Computed values

According to DFT (r2SCAN), C2GaPZr4 in P-6m2, hexagonal has an average interband ε₂ between 800 and 2500 nm of 19.
According to DFT (r2SCAN), Hf6RuGa2 in P-62m has an average interband ε₂ between 800 and 2500 nm of 36.
According to DFT (r2SCAN), Au2Sn3Sr3 in Cmcm, orthorhombic has an average interband ε₂ between 800 and 2500 nm of 17.
At the DFT (r2SCAN) level, Au5CuPd in Cmmm, orthorhombic shows an average interband ε₂ between 800 and 2500 nm of 23.
At the DFT (r2SCAN) level, BCuTi in Cmcm, orthorhombic shows an average interband ε₂ between 800 and 2500 nm of 20.
According to r2SCAN+rVV10, AsI2Th2 in P-3m1, trigonal has an average interband ε₂ between 800 and 2500 nm of 7.7.
At the DFT (r2SCAN) level, Ba3Ge4Zn2 in C2/m, monoclinic shows an average interband ε₂ between 800 and 2500 nm of 14.
According to DFT (r2SCAN), AgPd4Zn5 in P4/mmm, tetragonal has an average interband ε₂ between 800 and 2500 nm of 19.
According to DFT (r2SCAN), AuHfRh in P4/nmm, tetragonal has an average interband ε₂ between 800 and 2500 nm of 26.
At the DFT (r2SCAN) level, NbSbSc in Pnma, orthorhombic shows an average interband ε₂ between 800 and 2500 nm of 28.
At the DFT (r2SCAN) level, AlCo2Fe in P4/mmm, tetragonal shows an average interband ε₂ between 800 and 2500 nm of 25.
According to DFT (r2SCAN), CoSn2Y in Immm, orthorhombic has an average interband ε₂ between 800 and 2500 nm of 27.